DFT results

compound, symmetry, system, method, remark, result, lab value
SrAl2S4 (strontium thioaluminate), "I422, No. 97", -1.6% biaxial strain in the (110) plane, QSGW, -, calculated minimum direct energy gap 6.007 eV, -
InAl2PSb2, "Cm, No. 8", -, r²SCAN, doubtful: a label or description may not fit the structure that was computed, a-axis lattice constant 7.414 Å; b 4.283 Å, -
rutile SnO2, P42/mnm, +4.5% shear strain between [100] and [001], r²SCAN, -, mean NN distance 2.052 Å; minimum distance from Sn to its nearest neighbors 2.052 Å; longest center-to-vertex distance in the Sn coordination polyhedron 2.089 Å, -
RbSbCl3F, "P1, No. 1", -, HSE06, -, lowest zone-center optical phonon frequency (negative if imaginary) 34.37 cm-1, -
Li2ScBS4, "I-4, No. 82", -, r²SCAN, without LO-TO splitting, ω_max(Γ) 583 cm-1, -
KInSe2, "P-3m1, No. 164", -, PBEsol, -, conduction-band effective mass 0.14 m0, -
Ti4Pt4In2BiSb, "I-4, No. 82", +1.5% uniaxial strain along [110], PBEsol, -, mean atomic volume 19.9 A^3/atom, -
Rb2ZnGeSe4, "I-42m, No. 121", -3% biaxial strain in the (100) plane, r²SCAN, -, lowest zone-center optical phonon frequency (negative if imaginary) 47.72 cm-1; ⟨ε_∞⟩ 5.031; isotropically averaged refractive index n(λ → ∞) 2.243, -
GaAl2BSb4, "R3m, No. 160", -, LDA, -, ΔH_f 0.09 eV atom⁻¹, -
Ca2Li2HfSe5, "C2/m, No. 12", -, r2SCAN+D3(BJ), -, mean atomic volume 22.1 A^3/atom, -
YAlO3 (yttrium monoaluminate), "Pnma, No. 62", -, HSE06+BSE, -, refractive index at 589 nm including excitonic effects 2.032, refractive index = 1.938 (at 589 nm)
Co2Ni3Cu, P4/mmm, -, PBEsol+DMFT, -, largest lasting magnetic moment of any d shell in the paramagnetic regime 1.107 μ_B; maximum instantaneous local moment of a d shell 1.692 μ_B; mass enhancement m*/m 2.572, -
corundum-type dimanganese trioxide, -, -, HSE06, "doubtful: the run may have ended in a false, metastable or unconverged electronic or spin state; without LO-TO splitting", ω_max(Γ) 676 cm-1, -
BeCdGeS3O, "P1, No. 1", +1% biaxial strain in the (010) plane, r²SCAN, -, a-axis lattice constant 5.302 Å; b 5.490 Å; lattice parameter c 5.839 Å; D_calc 3.828 g/cm³; mean NN distance 1.955 Å; minimum distance from Be to its nearest neighbors 1.577 Å, -
Zr3CuZn2, "P4mm, No. 99", -, PBEsol+SOC, doubtful: it includes the strain energy of another functional's geometry, ΔH_f -0.17 eV atom⁻¹, -
VNi5, "P-62m, No. 189", -, PBEsol, -, bulk elastic modulus 240 GPa, -
tetragonal scheelite bismuth orthovanadate, -, -, rMS-RPBEl, -, calculated minimum direct energy gap 2.390 eV, -
AuCuGa2O4, "P-6m2, No. 187", -, PET-MAD-S 1.6 (machine-learned potential), -, arithmetic mean of the Voigt and Reuss shear moduli 61.99 GPa; E_VRH 165.4 GPa; elastic stiffness constant C11 250.0 GPa; elastic stiffness constant C12 96.10 GPa; elastic stiffness constant C13 101.8 GPa; elastic stiffness constant C33 441.8 GPa, -
NbMo, "Cmmm, No. 65", -, PBEsol, -, "N(E) within ~0.2 eV of E_F 0.602 states/eV per atom; average v_F 7.839 10⁵ m/s; ħω_p (directional average) 8.306 eV; bulk resistivity × MFP, directional mean 6.329 10⁻¹⁶ Ω m²", -
InGaS2, "R3m, No. 160", -0.5% uniaxial strain along [0001], r2SCAN+D3(BJ), without LO-TO splitting, ω_max(Γ) 340 cm-1, -
D022 VNi3, I4/mmm, -, r²SCAN, -, intrinsic resistivity at 300 K 13.6 micro-ohm cm, -
layered lithium niobite, -, +1% uniaxial strain along [11-20], r²SCAN, -, "κ_l,avg (300 K) 20.02 W/(m K); 300 K lattice thermal conductivity (LTC) transverse to the c axis 27.65 W/(m K); lattice thermal conductivity parallel to c (300 K) 4.751 W/(m K); orientation-averaged phonon thermal conductivity at 300 K for isotopically pure material 20.31 W/(m K)", -
AgCuIn, "I4mm, No. 107", -, r²SCAN, -, lowest zone-center optical phonon frequency (negative if imaginary) 104.6 cm-1, -
CdGe3C2, "P3m1, No. 156", at 5 GPa, r²SCAN, -, mean atomic volume 15.9 A^3/atom, -
Ir5Ni, "P4/mmm, No. 123", -, r2SCAN+rVV10, -, N(E) within ~0.4 eV of E_F 0.987 states/eV per atom, -
HfPd5, "Cmmm, No. 65", -, PET-OMat-S (machine-learned potential), -, lowest zone-center optical phonon frequency (negative if imaginary) 105.6 cm-1, -
AlSbO4 (aluminium antimonate), "P21/c, No. 14", -, MACE-MPA-0 (machine-learned potential), -, mean atomic volume 10.6 A^3/atom, -
Ga3BP3Sb, P3m1, -, HSE06, -, Debye temperature from elastic constants 344.1 K, -
LiNbIrIn, "F-43m, No. 216", -, BLYP, without LO-TO splitting, ω_max(Γ) 366 cm-1, -
MgGa2S3Se, P1, on the lattice of CdGa2S3Se, HSE06, -, calculated E_gap 3.43 eV, -
Cd3Sn, Pm-3m, -, MS-B86bl, doubtful, N(E) within ~0.2 eV of E_F 0.446 states/eV per atom; average v_F 11.89 10⁵ m/s, -
CsLuScF7, "Amm2, No. 38", -, r²SCAN, -, ⟨ε_∞⟩ 2.347; isotropically averaged refractive index n(λ → ∞) 1.532, -